Calculated properties

Compound & Symmetry & Method & Remark & Formation energy [eV/atom] \\
\hline
Cl₆CoLiRb₂ & P3̄m1 & hybrid DFT (HSE06) & - & -1.61 \\
Ni₂PtRh & P4mm & DFT-PBEsol & - & 0.02 \\
Pt₃S₂Se₂Te₂ & C2/m & PET-MAD-S 1.6 (machine-learned potential) & doubtful: it relaxed to a cell whose proportions differ from the given one's by over 8% & -0.44 \\
Lu₄O₃S₅ & Cm & DFT (r2SCAN) & - & -2.33 \\
Fe₇Zr₆ & R3̄m & PET-OMat-S (machine-learned potential) & - & -0.17 \\
CuIr₂Sc₃ & P4/mmm & DFT (r2SCAN) & - & -0.87 \\
Ta2WGe6 & C222 & MACE-MPA-0 (machine-learned potential) & - & -0.12 \\
I₄Na₃Tl & Cmmm & DFT (LDA) & doubtful: it includes the strain energy of another functional's geometry & -1.33 \\